Crystal	Space group	Case	Functional	Result
Al3Sc2SiGe	P-1	+4.5% equibiaxial strain in (001)	r2SCAN meta-GGA	lattice constant a 5.457 Å; lattice constant b 7.870 Å; lattice constant c 7.596 Å; density 3.494 g/cm³; mean distance to the nearest neighbour 2.620 Å; shortest distance from Ge to its first shell of neighbours 2.438 Å
Ti6C	P-31m	lattice fixed to that of Hf6C	DFT (PBEsol)	density of states within about 0.2 eV of the Fermi level 1.226 states/eV per atom